DFT results

We ran PET-MAD-S 1.6 (machine-learned potential) on 15R-ZnS and found that its energy relative to the P63mc structure is 0.18 meV/atom.